First-principles data

## LaPtGe2Al (I4mm)
DFT (PBEsol) results
near-Fermi-level density of states (DOS, window half-width ≈ 0.2 eV): 0.379 states/eV per atom
Voigt–Reuss–Hill shear modulus: 43.12 GPa
VRH-averaged elastic modulus E: 114.1 GPa
C11: 158.5 GPa
C12: 70.78 GPa
C13: 85.75 GPa

## Ag6Si (C2/m)
SG4 results
near-Fermi-level density of states (DOS, window half-width ≈ 0.2 eV): 0.247 states/eV per atom

## PtTe2 (P-3m1), -2.4% biaxial strain in the (0001) plane
DFT (PBEsol) results
remark: doubtful: it relaxed to a cell whose proportions differ from the given one's by over 8%
near-Fermi-level density of states (DOS, window half-width ≈ 0.2 eV): 0.441 states/eV per atom
mean Fermi speed: 5.948 10⁵ m/s
total energy per atom referenced to zero strain: 15.19 meV atom⁻¹
average in-plane stress (σ_xx + σ_yy)/2 (tensile > 0): -4.064 GPa

## Mo5RuPtAl (Pmm2)
HSE06 hybrid DFT results
near-Fermi-level density of states (DOS, window half-width ≈ 0.2 eV): 0.495 states/eV per atom

## 1T-palladium diselenide
TPSS results
near-Fermi-level density of states (DOS, window half-width ≈ 0.2 eV): 0.403 states/eV per atom
mean Fermi speed: 5.409 10⁵ m/s

## WPtAu (P4/nmm)
DFT (PBEsol) results
near-Fermi-level density of states (DOS, window half-width ≈ 0.2 eV): 0.440 states/eV per atom
Voigt–Reuss–Hill shear modulus: 67.53 GPa
VRH-averaged elastic modulus E: 185.4 GPa
C11: 435.1 GPa
C12: 137.0 GPa
C13: 184.0 GPa

## Zr2PdNi3In2 (P-4m2)
HSE06 hybrid DFT results
near-Fermi-level density of states (DOS, window half-width ≈ 0.2 eV): 0.567 states/eV per atom

## PrIrPt (Imma), -3% uniaxial strain along [100]
DFT-LDA results
near-Fermi-level density of states (DOS, window half-width ≈ 0.2 eV): 3.239 states/eV per atom
spin polarization around the Fermi energy: 76.21 %
maximum spin magnetic moment on a single atom: 1.927 μ_B

## Mg2YAg3 (P4/mmm)
DFT-LDA results
near-Fermi-level density of states (DOS, window half-width ≈ 0.2 eV): 0.519 states/eV per atom

## BaIr2Si2 (I4/mmm)
DFT (PBEsol) results
near-Fermi-level density of states (DOS, window half-width ≈ 0.2 eV): 0.257 states/eV per atom
direction-averaged Drude plasma frequency: 3.491 eV
in-plane Drude plasma frequency: 2.906 eV
Drude plasma frequency for light polarized along c: 4.435 eV
bulk resistivity × MFP, directional mean: 26.47 10⁻¹⁶ Ω m²
basal-plane ρλ: 33.55 10⁻¹⁶ Ω m²

## BaCa (P-3m1)
WC results
near-Fermi-level density of states (DOS, window half-width ≈ 0.2 eV): 1.494 states/eV per atom

## AlB2-type zirconium diboride
DFT (PBEsol) results
near-Fermi-level density of states (DOS, window half-width ≈ 0.2 eV): 0.102 states/eV per atom

## ZrVAg (P4/nmm), at 7.5 GPa
r2SCAN-L results
near-Fermi-level density of states (DOS, window half-width ≈ 0.2 eV): 0.804 states/eV per atom

## ErFe2Si2 (I4/mmm), -1% biaxial strain in the (001) plane
WC results
remark: doubtful
near-Fermi-level density of states (DOS, window half-width ≈ 0.2 eV): 4.124 states/eV per atom

## Y2ZnSb (Amm2)
r2SCAN meta-GGA results
near-Fermi-level density of states (DOS, window half-width ≈ 0.2 eV): 0.654 states/eV per atom
mean Fermi speed: 3.511 10⁵ m/s
direction-averaged Drude plasma frequency: 3.082 eV
bulk resistivity × MFP, directional mean: 20.57 10⁻¹⁶ Ω m²

## HfZrCN (Pmma)
LDA (VWN)+SOC results
near-Fermi-level density of states (DOS, window half-width ≈ 0.2 eV): 0.411 states/eV per atom

## hexagonal palladium monotelluride, +2.4% biaxial strain in the (10-10) plane
HSE06 hybrid DFT results
near-Fermi-level density of states (DOS, window half-width ≈ 0.2 eV): 0.378 states/eV per atom
mean Fermi speed: 6.688 10⁵ m/s
total energy per atom referenced to zero strain: 5.795 meV atom⁻¹
average in-plane stress (σ_xx + σ_yy)/2 (tensile > 0): 1.897 GPa

## Ta5V (P-3m1)
DFT-LDA results
remark: doubtful
near-Fermi-level density of states (DOS, window half-width ≈ 0.2 eV): 1.398 states/eV per atom

## V4N3 (I4/mmm)
r2SCAN+SOC results
near-Fermi-level density of states (DOS, window half-width ≈ 0.2 eV): 0.577 states/eV per atom

## Sc3AlO (Pm-3m)
r2SCAN meta-GGA results
near-Fermi-level density of states (DOS, window half-width ≈ 0.2 eV): 0.655 states/eV per atom
direction-averaged Drude plasma frequency: 3.723 eV
bulk resistivity × MFP, directional mean: 13.35 10⁻¹⁶ Ω m²

## NbTi3Sb2P2 (P3m1), +3% uniaxial strain along [0001]
WC results
near-Fermi-level density of states (DOS, window half-width ≈ 0.2 eV): 0.462 states/eV per atom

## Ru3CuAl4 (Pmmm)
BLYP results
near-Fermi-level density of states (DOS, window half-width ≈ 0.2 eV): 0.247 states/eV per atom

## AuSnSb (Pmn21), on the lattice of NiSnSb
DFT (PBEsol) results
near-Fermi-level density of states (DOS, window half-width ≈ 0.2 eV): 0.450 states/eV per atom
direction-averaged Drude plasma frequency: 5.908 eV
bulk resistivity × MFP, directional mean: 12.24 10⁻¹⁶ Ω m²

## Hf3SSe4Te (P3m1), +1% uniaxial strain along [11-20]
rVV10 results
near-Fermi-level density of states (DOS, window half-width ≈ 0.2 eV): 0.203 states/eV per atom
total energy per atom referenced to zero strain: 0.729 meV atom⁻¹
longitudinal stress in uniaxial tension (+) or compression (−): 0.959 GPa

## ZrNbV4 (F-43m), on the lattice of TaNbV4
MS2 results
near-Fermi-level density of states (DOS, window half-width ≈ 0.2 eV): 1.586 states/eV per atom

## Ge2C (I-4m2)
DFT-LDA results
near-Fermi-level density of states (DOS, window half-width ≈ 0.2 eV): 0.053 states/eV per atom

## Zr2PtH2 (I4/mmm)
r2SCAN meta-GGA results
near-Fermi-level density of states (DOS, window half-width ≈ 0.2 eV): 0.672 states/eV per atom
direction-averaged Drude plasma frequency: 5.250 eV
in-plane Drude plasma frequency: 5.564 eV
Drude plasma frequency for light polarized along c: 4.559 eV
bulk resistivity × MFP, directional mean: 8.427 10⁻¹⁶ Ω m²
basal-plane ρλ: 7.936 10⁻¹⁶ Ω m²

## Al2Cu (Pmmm)
rev-vdW-DF2 results
near-Fermi-level density of states (DOS, window half-width ≈ 0.2 eV): 0.290 states/eV per atom

## ZrAgPdAu (Pmmm), on the lattice of ZrRhPdAu
vdW-DF-cx results
near-Fermi-level density of states (DOS, window half-width ≈ 0.2 eV): 1.397 states/eV per atom
mean Fermi speed: 2.243 10⁵ m/s

## CaLaPd2As2 (P-3m1)
vdW-DF-cx results
near-Fermi-level density of states (DOS, window half-width ≈ 0.2 eV): 0.405 states/eV per atom

## LuAl (Pm-3m), +1.6% uniaxial strain along [001]
r2SCAN+SOC results
near-Fermi-level density of states (DOS, window half-width ≈ 0.2 eV): 0.369 states/eV per atom
mean Fermi speed: 6.844 10⁵ m/s
total energy per atom referenced to zero strain: 0.566 meV atom⁻¹
longitudinal stress in uniaxial tension (+) or compression (−): 0.509 GPa

## CuGaSn (F-43m), on the lattice of NiGaSn
r2SCAN meta-GGA results
near-Fermi-level density of states (DOS, window half-width ≈ 0.2 eV): 0.296 states/eV per atom
mean Fermi speed: 11.87 10⁵ m/s